[HISS+SOC] BiCa4Te2Br [I4/mmm, #139], (100)-oriented surface, 12.5 Å film (remark: doubtful: it includes the strain energy of another functional's geometry): surface energy = 0.33 J/m²
[r2SCAN-L] CdCu2GeS3Te [Cm, #8], (010)-oriented surface, 15.8 Å film (remark: doubtful: it includes the strain energy of another functional's geometry): surface energy = 0.43 J/m²
[DFT-PBEsol] NiLaGeN [P4/nmm, #129], (100)-oriented surface, 5.7 Å film: surface energy = 1.48 J/m²
[PBEsol+SOC] neptunium dodecaboride [Fm-3m, #225], (001)-oriented surface, 11.1 Å film (remark: doubtful): surface energy = 4.11 J/m²
[DFT-r2SCAN] CuNbO3 [P-1], (010) surface, 4.5 Å film: surface energy = 0.65 J/m²
[PET-OMAD-S (machine-learned potential)] SnRhSr [P4/nmm, #129], (100)-oriented surface, 11.2 Å film: surface energy = 0.74 J/m²
[vdW-DF2] Sn2Pd4Ca3 [C2/m, #12], (010)-oriented surface, 9.0 Å film (remark: doubtful: it includes the strain energy of another functional's geometry): surface energy = 0.70 J/m²
[MS0] Rh4Ni [Immm], (001) surface, 6.6 Å film (remark: doubtful: it includes the strain energy of another functional's geometry): surface energy = 2.52 J/m²
[r2SCAN+SOC] CuRh5 [P4/mmm, #123], (101)-oriented surface, 5.2 Å film (remark: doubtful: it includes the strain energy of another functional's geometry): surface energy = 2.46 J/m²
[DFT-PBEsol] Ga3AlAs2Sb2 [Cm], (010) surface, 4.2 Å film: surface energy = 0.48 J/m²
[DFT-HSE06] TlCaSbCl6 [P312, #149], (11-20)-oriented surface, 14.0 Å film: surface energy = 0.14 J/m²
[DFT-r2SCAN] K2N2Cl [C2/m, #12], (010)-oriented surface, 6.3 Å film: surface energy = 0.26 J/m²